DFT results

compound & symmetry & theory & mean P–neighbor distance (4 nearest neighbors) [Å] \\
\hline
monoclinic In$_{2}$AsP & #8 & r²SCAN & 2.574 \\